Computed values

| Compound | Symmetry | System | Theory | Remark | Result |
|---|---|---|---|---|---|
| Rb2Pd3S4 | Fddd, orthorhombic | (0 1 0)-oriented surface, 5.4 Å slab | DFT-PBEsol | - | electron affinity χ 3.52 eV |
| Ti3VAl2C2 | P-3m1, trigonal | - | PET-MAD-S 1.6 (machine-learned potential) | - | Voigt–Reuss–Hill shear modulus 117.9 GPa; isotropic Young's modulus in the Voigt–Reuss–Hill (VRH) scheme 274.8 GPa; single-crystal elastic constant C11 290.3 GPa; single-crystal elastic constant C12 49.21 GPa; single-crystal elastic constant C13 70.77 GPa; single-crystal elastic constant C33 268.4 GPa |
| Ag2Al | Fmmm | - | WC | - | density of states N(E) averaged over approximately E_F ± 0.4 eV 0.237 states/eV per atom |
| Mg2CdZnO4 | I-42m, tetragonal | (1 0 0)-oriented surface, 4.7 Å slab | DFT-HSE06 | - | IP 6.66 eV |
| vanadium oxydifluoride (VOF2) | Imm2, orthorhombic | sheet, 3-layer slab | HSE06+D3 | - | IP 9.02 eV |
| Hf3GeO8 | P2/m, monoclinic | neutral vacant oxygen site (site 4 of 4), 24-atom supercell | sX-LDA | - | theoretical maximum bandgap in the neighbourhood of the Fermi energy 3.094 eV; theoretical electronic gap between occupied and empty levels 0.443 eV |
| full-Heusler FeCo2Ge | - | cobalt-site platinum, 1 of 16 replaced | DFT-PBEsol | doubtful | DOS spin polarization near E_F -66.62 % |
| SrVCoP2 | I-4m2, tetragonal | cobalt-site manganese, 1 of 5 replaced | DFT-r2SCAN | - | density of states N(E) averaged over approximately E_F ± 0.4 eV 0.591 states/eV per atom; DOS spin polarization near E_F -6.60 %; total spin moment per cell 12.97 Bohr magnetons; largest on-site spin moment 3.208 Bohr magnetons |
| Nb5Se4 | I4/m, tetragonal | niobium-site calcium (12-fold site), 1 of 15 replaced | DFT-r2SCAN | - | substitutional energy 1.25 eV |
| molybdenum ditelluride (MoTe2) | - | sheet | optB86b-vdW | - | formation energy -0.16 eV per atom |
| LiVSe2 | R3m | (11-20) surface, 6.7 Å film | DFT (LDA) | - | IP 5.22 eV |
| MgCd2STe2 | Immm | - | PET-OMat-S (machine-learned potential) | - | V/N 25.6 Å^3/atom |
| ZrNb3C2N2 | P4/mmm, tetragonal | zirconium-site lead, 1 of 4 replaced | OFR2 | - | density of states N(E) averaged over approximately E_F ± 0.4 eV 0.376 states/eV per atom |
| BaPt3 | R-3m, rhombohedral | (10-10)-oriented surface, 3.9 Å slab | DFT (LDA) | doubtful: it includes the strain energy of another functional's geometry | surface energy per unit area 1.60 J m⁻² |
| MgVO3 | Cmcm | - | DFT-r2SCAN | - | formation energy -2.86 eV per atom |
| Ta2WC3 | I4/mmm | - | DFT-HSE06 | - | density of states N(E) averaged over approximately E_F ± 0.2 eV 0.320 states/eV per atom |
| ordered W0.5Mo0.5 | - | (111) film, t ≈ 7 Å, outermost W atoms replaced with Nb | optB86b-vdW | - | density of states N(E) averaged over approximately E_F ± 0.2 eV 0.837 states/eV per atom |
| Sr2Zn4GaSn3 | P-4m2, tetragonal | neutral vacant zinc site (site 3 of 3), 30-atom supercell | DFT-PBEsol | - | mean outward relaxation of the nearest neighbours around the defect -0.175 angstrom; greatest distance moved by any host atom 0.335 angstrom |
| La2Sc2Ge2N | I4/mmm, tetragonal | - | DFT-PBEsol | - | V/N 21.4 Å^3/atom |
| La2STe2 | Cmc21, orthorhombic | - | DFT-HSE06 | - | theoretical lowest direct band-gap energy E_dir 1.881 eV |
| Ti2PtNiAl2 | P-6m2 | neutral Ti-on-Pt antisite, 36-atom cell, from the pure elements | DFT-HSE06 | doubtful: it includes the strain energy of another functional's geometry | formation enthalpy 2.34 eV |
| Y5PdIn4 | P4/mmm | - | r²SCAN+D3(BJ) | - | density of states N(E) averaged over approximately E_F ± 0.2 eV 0.512 states/eV per atom |
| AgCu | P4/mmm, tetragonal | (1 1 0)-oriented surface, 8.2 Å slab | vdW-DF-C09 | doubtful: it includes the strain energy of another functional's geometry | surface energy per unit area 1.72 J m⁻² |
| dizirconium carbide (Zr2C) | R-3m, rhombohedral | - | MS0 | doubtful: it includes the strain energy of another functional's geometry | formation energy -0.67 eV per atom |